Calculated properties

Within LDA, R8 germanium [R-3] is found to have a DOS within ~0.2 eV of E_F of 0.156 states/eV per atom.